Simulation summary

a single water molecule introduced into a-Ga<sub>2</sub>O<sub>3</sub> (remaining whole or reacting to form two -OH groups) was studied in DD-PBE0 (remark: a learned potential made the glass; not checked against measurements, and a related check on crystals missed), where its standard deviation over sites beside voids of the energy of two hydroxyls relative to the undissociated molecule equals 0.33 eV.

Within PBEsol on HSE06 geometries, the Mg<sub>Ga</sub>-Cd<sub>Ga</sub> associate in wurtzite GaN in P6<sub>3</sub>mc, No. 186 (charge -1, spin 1/2, about Cs symmetry, nucleus: Ga with 4 N at 1.92 to 1.97 Å, 4.43 Å from the atom with the most spin, mean of 2 alike) (remark: the isotropic part lacks core polarization) is found to have an isotropic hf interaction constant a of ⁶⁹Ga of -11.9 MHz and a ⁶⁹Ga anisotropic hyperfine parameter b (A∥ = a + 2b) of 1.22 MHz.

Zn-substituted InAlP<sub>2</sub> (P-4m2, 12.5% of the Al sublattice, dopant concentration 1.4×10²¹ cm⁻³) (ordered alloy, neutral dopants in a periodic supercell, undoped r2SCAN lattice parameters, without SOC) was studied in r²SCAN (remark: not checked against measurements), where its impurity potential seen by holes 0.21 eV from E<sub>V</sub> at a crystal momentum transfer of 0.78 Å⁻¹ (rms matrix element × V<sub>cell</sub>) equals 55 eV Å³.

An ordered monolayer of the thiol C4H10S (R-SH → RS* + ½ H2, R = butyl) on bare β-Mo2N(001) (5.54 molecules per nm², 1 per cell) was studied in rev-vdW-DF2 (remark: this kind of calculation missed its lab check; r2SCAN+rVV10's magnetism here may be an artefact), where its molecular layer thickness, taken as the vertical distance from the uncoated surface's top atom to the layer's top atom, H not counted equals 6.5 Å.

Within r²SCAN with semicore states, a Ga atom (bonded to 5 O at 1.89 to 2.00 Å) in non-crystalline Ga-Zn oxide of metal composition Ga:Zn = 2:1 (melt-quench model no. 8, without defects) (remark: such values missed their lab check; a learned potential made the glass) is found to have a C_Q (e²qQ/h) of ⁷¹Ga of 17.8 MHz.

In on Si's site next to Sn on Si's site in diamond cubic Si in Fd-3m (net spin 1 μB at charge 0 and 0 μB at charge -1) was studied in DD-r²SCAN (remark: the pair isn't bound at some charges; such barriers missed their lab check, and real ones can be far lower), where its Marcus-theory energy barrier to electron capture, initial charge 0 equals 0.79 eV and its Marcus hole-capture barrier, q = -1 equals 0.11 eV.

Within DD-PBE0 on HSE06 geometries, Mn<sub>Al</sub> in wurtzite AlN in P6<sub>3</sub>mc, No. 186 (charge 0, spin 2, about C3v symmetry, nucleus: Al with 4 N at 1.89 to 1.92 Å, 4.93 Å from the atom with the most spin) (remark: the isotropic part lacks core polarization) is found to have an isotropic ²⁷Al HFCC of 0.22 MHz and a ²⁷Al anisotropic hyperfine constant b (A∥ = a + 2b) of 0.15 MHz.

An O atom (in C5H7O2; bonded to C, and to 2 W of the surface) of the adsorbed product of the step Cu(acac)2 → Cu(acac)* + acac* on bare W(110) (coverage 0.88 per nm²) was studied in r²SCAN on r²SCAN+rVV10 geometries (remark: the product may have lower forms), where its Bader atomic charge q(O) in the electronic ground state equals -1.18 e, its O Bader charge (core-hole state, incl. hole charge) equals -0.76 e and its gain in QTAIM electron population of the adsorbate due to the core hole (exaggerates the charge transfer) equals 0.68.

Within r²SCAN with a full core hole, an O atom (neighbours Zn at 1.97 Å (which has 5 O), Zn at 2.01 Å (4 O), Zn at 2.07 Å (4 O), In at 2.17 Å (6 O)) in non-crystalline In-Zn oxide of metal composition In:Zn = 1:3 (no defects, quench #7, broadening = 1 eV, energy calibrated to expt. ZnO peak) (remark: such values missed their lab check; a learned potential made the glass) is found to have an O K-edge onset energy (σ = 0.25 Mb) of 531.60 eV, a spectral centroid E<sub>c</sub> of the oxygen K-edge absorption in the range 528 to 548 eV of 538.51 eV, an O K-edge XANES peak energy (peak 1 of 3) of 533.6 eV, an E<sub>peak</sub> (O K-edge XAS, 2nd of 3 peaks) of 535.8 eV and a photon energy at the 3rd of 3 O K-edge absorption maxima of 539.7 eV.

Within r²SCAN, Mo at the metal/ceramic-type coincidence boundary joining Rh(111) to the Si-terminated (111) face of 3C-SiC (A = 0.75 nm² per solute, coincidence lattice of 4:3 surface meshes, azimuthal rotation 30°, SiC strained by 0.7% and 0.7%) (remark: this method missed its lab check; an idealized interface, with no sites tried inside the SiC; the conductor would break within itself first; includes a transfer of charge that parted faces wouldn't have) is found to have a Rice-Wang change in work of separation per solute atom, solute on the SiC fracture surface (negative if embrittling) of 2.36 eV and a change in Griffith work of interfacial separation due to the solute, per unit area, solute on the SiC free surface after cleavage of 0.50 J m-2.

An O atom (bonded to 2 In and 1 Ga; to 2 In and 2 Ga without the defect; 2.73 Å from the defect) at an O vacancy with one H 3.4 Å away (charge -1; as H on metal; the missing O was bonded to 3 In and 1 Ga; the metals nearest to the vacant site are In at 1.5 Å, In at 2.0 Å, Ga at 2.2 Å, In at 3.3 Å and Ga at 3.6 Å) in non-crystalline In-Ga oxide of metal composition In:Ga = 1:1 was studied in LAK on r²SCAN geometries (remark: such values missed their lab check; a learned potential made the glass; metals trap two of the electrons, and in HSE06 such forms are almost never as stable as charge +1), where its ¹⁷O NMR quadrupolar coupling parameter C_Q equals 4.28 MHz.

Within rev-vdW-DF2, SiCl<sub>4</sub> on Si-terminated tetragonal WSi<sub>2</sub>(112) with 4.0 N(CH<sub>3</sub>)<sub>2</sub> nm⁻² preadsorbed (lateral cell area: 1.24 nm²) is found to have a net Bader charge of the adsorbate of -0.02 e, an adsorption-induced work function change of 0.04 eV and a maximum harmonic vibrational wavenumber of the adsorbate of 589 1/cm.

Within ωB97M-V//ωB97X-D3(BJ), gaseous In(OH)(Me-amd)2 (name: bis(N,N'-dimethylacetamidinato)(hydroxo)indium) is found to have an E(cation//cation) − E(cation//neutral) of -0.44 eV.

The reaction O-H* + SiH2Cl2 → O-SiH2Cl* + HCl (first ligand exchange) on hydroxylated TiO<sub>2</sub> (anatase) (001), 4.7 terminal OH/nm^2 (lateral cell area of 1.28 nm²) was studied in HSE06-D3(BJ)//r²SCAN+rVV10 (remark: not checked against measurements; other bonds change too), where its E<sub>rxn</sub> (separated products vs. separated reactants) equals 0.05 eV.

The band of the Si-C stretch of CH3 bonded to Mg and Si (mixed with the symmetric Si-C stretch of CH3 bonded to Si; one mode per cell) at the reacting site after the step SiMe3(NMe2) → SiMe3* + NMe2* on bare MgO(100) (1.4 nm² cell) was studied in r²SCAN+rVV10 (remark: such values missed their lab check in r2SCAN+rVV10; the product may have lower forms), where its harmonic frequency ω equals 607 1/cm and its harmonic frequency with H replaced by D equals 551 1/cm.

Within HSE06 on r²SCAN+rVV10 geometries, Pbcn-phase HfO<sub>2</sub> with Sr and W substituting 3.12% and 3.12% of the cations, respectively (0 GPa, Hf<sub>30</sub>SrWO<sub>64</sub> quasirandom supercell, single configuration) (remark: not checked against measurements) is found to have a theoretical bandgap energy (counting any defect levels) of 4.48 eV.

BaTiO3 in P4mm (tetragonal perovskite structure, in shear on (010) along [101], other stresses relaxed) was studied in RPBE (remark: not checked against measurements; in r2SCAN the structure is unstable, or nearly so, even before it's strained; the structure may change to another form before the highest stress; the functionals may not fail in the same way; earlier instabilities weren't tested), where its engineering shear strain at peak shear stress equals 35 %.

thermal ALD of NiSi on Ni/Si-terminated NiSi(010) (axes b < a < c) from Ni(dmap)2, then SiH<sub>3</sub>N(CH<sub>3</sub>)<sub>2</sub> (doses: 10 Pa for 2 s then 100 Pa for 10 s, with 5 s purges, dmap: 1-dimethylamino-2-propoxide) was studied in a mean-field microkinetic model on optB88-vdW//rev-vdW-DF2 (worse than guessing on published processes) (remark: this model missed its lab check; growth from the precursor alone may be false; the precursor already loosens a ligand as it lands; the model has no sink for the precursor's carbon, so any that stays limits growth; saturation is unsure, as dense layers rebuild the surface; unlimited, CVD-like growth from an endless supply of gas, off the film's composition, with solid C favoured; the amount may depend on the film's assumed reach), where its net per-cycle Ni growth at 200 °C equals 46 atoms/nm², its net per-cycle Si growth at 200 °C equals 92 atoms/nm², its net per-cycle Ni growth at 300 °C equals 59 atoms/nm² and its net per-cycle Si growth at 300 °C equals 120 atoms/nm².

The B<sub>Si</sub>-B<sub>Si</sub> associate in zinc-blende SiC (3C polytype, charge -1, spin 1/2, about Cs symmetry, nucleus: C with 1 B at 1.67 Å and 2 Si at 1.87 Å, with the most spin) was studied in r²SCAN on HSE06 geometries (remark: in a test radical the isotropic part was over 25% off the all-electron value), where its A<sub>iso</sub>(¹³C) equals 119 MHz and its anisotropic ¹³C HFC A<sub>aniso</sub> (A∥ = A<sub>iso</sub> + 2A_aniso) equals 54.3 MHz.

Within GGA-PBEsol, rock salt ZnO with Se on 4.17% of the anion sites (stress-free, Zn48O46Se2 cell) (remark: the same calculation in r2SCAN+rVV10 missed its lab check) is found to have an energy difference from the wurtzite phase, E − E<sub>wurtzite</sub> of 273.4 meV per formula unit.

Within r²SCAN with semicore states, a Zn atom (bonded to 4 O at 1.96 to 2.00 Å) in amorphous multicomponent oxide with In, Ga and Zn cations in a mole ratio of 5:1:3 (melt-quench model no. 6, without defects) (remark: such values missed their lab check; a learned potential made the glass) is found to have a ⁶⁷Zn NQCC (C_Q) of 32.8 MHz.

Vacancy-mediated Ir diffusion in hexagonal MoP in P-6m2, No. 187 (on the P sublattice, in a pair with one P vacancy) was studied in PBEsol on r²SCAN geometries (remark: the same calculation in r2SCAN missed its lab check; an upper bound), where its E<sub>a</sub> for diffusion at constant c<sub>v</sub> equals 1.41 eV.

one HF molecule on free-standing monolayer 1H-MoS2 with a vacancy of one Mo and three of its S neighbours (cut from the upper face) (in the upper-side physisorption well) was studied in r²SCAN+rVV10 (remark: the defect has reconstructed, with an atom moved to another site; the molecule can also react with the sheet), where its minimum distance between H of the molecule and Mo of the sheet equals 3.20 Å, its F–H bond length of the molecule equals 0.937 Å, its displacement of the most displaced sheet atom equals 0.02 Å and its total magnetization equals 0.00 μ_B.

Si–C bond cleavage by HF in the low-k organosilicate cluster model Si(OH)<sub>3</sub>-CH<sub>3</sub> in aqueous solution (associative pathway, 4 additional explicit waters, etchant concentration 1 mol/L) was studied in ωB97M-V/SMD//B3LYP-D4 (remark: this method missed its lab check), where its E<sub>el</sub>(reactant complex) − E<sub>el</sub>(separated reactants) equals -43.7 kJ mol⁻¹, its relative electronic energy of TS1 (Si–F formation and 2 H transfers, separated reactants taken as zero) equals 6.6 kJ mol⁻¹, its relative electronic energy of the adduct intermediate (separated reactants set to zero) equals -43.2 kJ mol⁻¹, its electronic energy of the second transition state (Si–C bond breaking with 4 hydrogen transfers) with respect to the isolated reactants equals 105.6 kJ mol⁻¹ and its ΔE<sub>el</sub>(separated reactants → product complex) equals -144.8 kJ mol⁻¹.

the homogeneous gas reaction in which Hf(C<sub>2</sub>H<sub>5</sub>)Cl<sub>3</sub> and Zn(C<sub>2</sub>H<sub>5</sub>)<sub>2</sub> swap ligands to yield Hf(C<sub>2</sub>H<sub>5</sub>)<sub>2</sub>Cl<sub>2</sub> and Zn(C<sub>2</sub>H<sub>5</sub>)Cl was studied in PW6B95-D3(BJ)//ωB97X-D3(BJ) (remark: not checked against measurements; the saddle lies below the separated products; a lower saddle may exist; part of the path wasn't followed, so the barrier may be higher), where its 298 K enthalpy of the transition structure on the singlet PES relative to infinitely separated reactants equals -10.1 kJ mol⁻¹.

Within DD-RSH-CAM, Ca<sub>Al</sub> in MgAl<sub>2</sub>O<sub>4</sub> spinel (remark: a lower state may be missing; this method missed its lab check on levels) is found to have an emission FWHM at 300 K for electron capture in charge state 0 of 0.84 eV.

A C atom (in CO; bonded to O, and to N and Si of the surface) of reacted Mo(CO)6 (split into C5MoO5 (on N and Si) and CO (on N and Si)) on bare β-Si<sub>3</sub>N<sub>4</sub> (0001) surface (θ = 0.67 nm⁻²) was studied in r²SCAN+rVV10 (remark: the surface is metastable, as it has a lower form; other products may be lower), where its C-O bond distance equals 1.20 Å, its r(C_ads–N_surf) equals 1.44 Å, its r(C_ads–Si_surf) equals 2.01 Å and its height above the topmost non-hydrogen atom of the adsorbate-free surface equals 0.7 Å.

Vacancy-mediated Ge diffusion in hexagonal V<sub>2</sub>AlC in P6<sub>3</sub>/mmc, No. 194 (on the Al sublattice, in a pair with one Al vacancy) was studied in r²SCAN, where its m_Ge, lowest-energy state equals 0 μ_B, its relaxation volume in the lowest-energy state equals -2.5 Å3, its shortest Ge-V distance in the lowest-energy state equals 2.64 Å and its shortest Ge-Al distance in the lowest-energy state equals 2.83 Å.

Within r²SCAN, the W<sub>Hf</sub>-C<sub>O</sub> associate in HfZrO<sub>4</sub> in Pc, No. 7 (ferroelectric orthorhombic phase with alternating (001) planes of Hf and Zr, q = 0, at the O site neighboring 2 Hf at 2.04–2.13 Å and 1 Zr at 2.17 Å) is found to have a net atomic charge from Bader analysis for one O atom 2.2 Å from the center of the defect of -1.28 e, a net atomic charge from Bader analysis for one O atom 2.3 Å from the center of the defect of -1.27 e, a net atomic charge from Bader analysis for one O atom 2.4 Å from the center of the defect of -1.30 e, a net atomic charge from Bader analysis for one O atom 2.5 Å from the center of the defect of -1.30 e, a net atomic charge from Bader analysis for one O atom 2.6 Å from the center of the defect of -1.30 e and a net atomic charge from Bader analysis for one Zr atom 2.9 Å from the center of the defect of 2.60 e.

Within ωB97M-V/SMD//B3LYP-D4, the first transition state in the aqueous oxidation of the Si-Si bond of SiF-Si at a corner of a ten-atom cage cut from silicon and capped with H, as on a (111) face (a cluster model of silicon) by ClO⁻ (3 further explicit waters, etchant at 1 mol/L, multistep oxidation; at this point: Si-O forms) (remark: the vibrations don't confirm a saddle) is found to have a bond order (Wiberg) of the Si–Si linkage to the departing fragment of 0.96, an IAO atomic charge at the Si centre of 0.59 e and an IAO partial charge of the leaving silicon atom of 0.21 e.

Within r²SCAN+rVV10//rev-vdW-DF2, the reaction Ni(iPr-dad)2(g) + 2 (CH3)3CNH2(g) → Ni(s) + 6 CH3CH(CH3)NCH2(g) (iPr-dad: 1,4-diisopropyl-1,4-diazabutadiene) (remark: this method missed its lab check, putting depositions too far uphill) is found to have a reaction energy without zero-point or thermal corrections of 4.52 eV, a Gibbs free energy of reaction at 200 °C and 1 bar partial pressure of each gas of 1.33 eV, a Gibbs free energy of reaction at 300 °C and 1 bar partial pressure of each gas of 0.74 eV and a Gibbs free energy of reaction at 400 °C and 1 bar partial pressure of each gas of 0.16 eV.

Within CCSD(T) with a fixed core hole on r²SCAN+rVV10 geometries, a C atom (bonded to 3 H and C; one of 2 alike) of gaseous propane (C3H8) (isolated molecule) is found to have an E<sub>B</sub>(C 1s) − E<sub>B</sub>(C 1s of C bonded to 4 H in gas-phase CH<sub>4</sub>) of -0.30 eV.